Calculated properties

DFT (PBEsol) gives a neutral Ga-on-In antisite in InGaN2 (P3m1) (36-atom cell, from the pure elements) a formation energy of -1.37 eV.
rev-vdW-DF2 gives a neutral H interstitial in TaSiAs (P4/nmm) (24-atom cell, from the pure elements) (remark: doubtful: it includes the strain energy of another functional's geometry) a formation energy of 1.31 eV.
r²SCAN+D3(BJ) gives neutral V_{Te} in vulcanite CuTe (32-atom cell, Te-rich) a formation energy of 1.41 eV.
PBE+D3(BJ) gives a neutral Cu interstitial in SnSi4C5 (R3m) (30-atom cell, from the pure elements) (remark: doubtful: it includes the strain energy of another functional's geometry) a formation energy of 5.36 eV.
SevenNet-l3i5+D3(BJ) (machine-learned potential) predicts that neutral Sn_{i} in Sn3S5Se (P3m1, #156) (36-atom cell, from the pure elements) has a formation energy of 0.32 eV.
MACE-MPA-0 (machine-learned potential) predicts that a neutral B interstitial in C15 HfZn2 (Fd-3m) (24-atom cell, Zn-rich) has a formation energy of 1.54 eV.
MACE-MPA-0+D3(BJ) (machine-learned potential) gives neutral V_{Cd} in CdZnTe2 (R3m, #160) (28-atom cell, from the pure elements) a formation energy of 1.45 eV.
DFT (PBEsol) gives a neutral Hf vacancy in HfZrO4 (P-421m) (24-atom cell, from the pure elements) (remark: doubtful) a formation energy of 17.22 eV.
DFT (r2SCAN) gives neutral Sn_{Te} (next to 3 Pb and 3 Sn) in PbCdSnTe3 (P3m1, #156) (24-atom cell, from the pure elements) (remark: doubtful) a formation energy of 1.69 eV.
AM05 gives neutral C_{i} in Mo2N (P6_3/mmc, #194) (24-atom cell, Mo-rich) (remark: doubtful: it includes the strain energy of another functional's geometry) a formation energy of -0.85 eV.
DFT (r2SCAN) gives neutral V_{Si} (next to 3 Ge and 1 Si) in GeSi3 (R3m, #160) (under +1% of biaxial strain in the (0001) plane ({111} on the underlying cubic axes), 52-atom cell, Si-rich) (remark: doubtful: it includes the strain energy of another functional's geometry) a formation energy of 3.42 eV.
SevenNet-0 (machine-learned potential) gives neutral V_{Ni} in FeNi4 (I4/m, #87) (30-atom cell, Fe-rich) a formation energy of 1.25 eV.
DFT (LDA) gives a neutral Si vacancy (site 5 of 6) in Si2CGe (P3m1) (36-atom cell, from the pure elements) (remark: doubtful: it includes the strain energy of another functional's geometry) a formation energy of -0.86 eV.
PET-MAD-S 1.6 (machine-learned potential) gives neutral V_{Te} in Hg4TeS3 (P-43m, #215) (32-atom cell, from the pure elements) a formation energy of 1.54 eV.
revTPSS predicts that neutral Ti_{Ta} in TiTaRe2 (Fm-3m, #225) (32-atom cell, from the pure elements) (remark: doubtful: it includes the strain energy of another functional's geometry) has a formation energy of 0.22 eV.
DFT (PBE) predicts that neutral V_{C} (next to 2 Si and 2 Ta) in TiSiTaC3 (Imm2, #44) (30-atom cell, from the pure elements) has a formation energy of 1.19 eV.
vdW-DF-cx predicts that neutral H_{i} in Ge3Si (P-6m2, #187) (32-atom cell, Si-rich) (remark: doubtful: it includes the strain energy of another functional's geometry) has a formation energy of 1.63 eV.
r²SCAN+D3(BJ) predicts that neutral V_{S} (site 2 of 2) in SnSSe (P3m1, #156) (24-atom cell, from the pure elements) (remark: doubtful: it includes the strain energy of another functional's geometry) has a formation energy of 1.92 eV.
MACE-MPA-0 (machine-learned potential) gives neutral V_{Ga} in In2GaAs3 (I-4m2, #119) (30-atom cell, from the pure elements) a formation energy of 1.99 eV.
SevenNet-l3i5+D3(BJ) (machine-learned potential) predicts that neutral Zn_{Mg} in MgCdZnO3 (P2_1/m, #11) (24-atom cell, from the pure elements) has a formation energy of 2.92 eV.
optB88-vdW gives neutral H_{i} in HfSiSe (P4/nmm, #129) (24-atom cell, from the pure elements) (remark: doubtful: it includes the strain energy of another functional's geometry) a formation energy of 0.86 eV.
r²SCAN+D3(BJ) predicts that a neutral O vacancy (next to 3 Ga and 1 Mg) in inverse spinel MgGa2O4 (Imma) (28-atom cell, from the pure elements) (remark: doubtful: it includes the strain energy of another functional's geometry) has a formation energy of 5.53 eV.
PET-OMAD-S+D3(BJ) (machine-learned potential) predicts that a neutral Ca vacancy in CaCH2O3Cl (C2/m) (32-atom cell, from the pure elements) has a formation energy of 8.34 eV.
PET-OMat-S (machine-learned potential) predicts that neutral V_{S} (site 1 of 3) in 6H-ZnS (36-atom cell, S-rich) has a formation energy of 3.59 eV.
DFT (PBE) predicts that neutral V_{Ru} in Ru (36-atom cell, from the pure elements) (remark: doubtful: it includes the strain energy of another functional's geometry) has a formation energy of 2.41 eV.
DFT (PBEsol) gives a neutral Nb interstitial in NbSi2C3 (P3m1) (24-atom cell, from the pure elements) a formation energy of 4.06 eV.
optB86b-vdW predicts that a neutral Mo vacancy in WMoO4 (P-6m2) (24-atom cell, from the pure elements) (remark: doubtful: it includes the strain energy of another functional's geometry) has a formation energy of 6.30 eV.
DFT (PBEsol) gives neutral Zr_{Sr} in BaSrZrNbO6 (F-43m, #216) (40-atom cell, from the pure elements) a formation energy of 5.65 eV.
MACE-MPA-0 (machine-learned potential) gives neutral V_{W} in WSi2 (Immm, #71) (under -0.5% of biaxial strain in the (100) plane, 27-atom cell, Si-rich) a formation energy of 1.83 eV.
DFT (PBEsol) predicts that neutral V_{Si} in TiSiO4 (P-6m2, #187) (36-atom cell, from the pure elements) (remark: doubtful: it includes the strain energy of another functional's geometry) has a formation energy of 16.70 eV.
MS2 predicts that a neutral Ti vacancy in Ti4Co7Ge6 (Im-3m) (34-atom cell, from the pure elements) (remark: doubtful: it includes the strain energy of another functional's geometry) has a formation energy of 2.71 eV.
r²SCAN+rVV10 predicts that neutral V_{Hf} in SrHfSb2 (R-3m, #166) (28-atom cell, from the pure elements) (remark: doubtful: it includes the strain energy of another functional's geometry) has a formation energy of 3.74 eV.